HISS predicts that Co3NiF4Br4 in Cm, #8 (remark: doubtful: it includes the strain energy of another functional's geometry) has a ΔE_mix vs. P21/m CoFBr and P21/m NiFBr of -0.047 meV per atom.

r2SCAN gives CoNiF2Br2 in Pm, #6 (remark: doubtful: it includes the strain energy of another functional's geometry) a ΔE_mix vs. P21/m CoFBr and P21/m NiFBr of 3.539 meV per atom.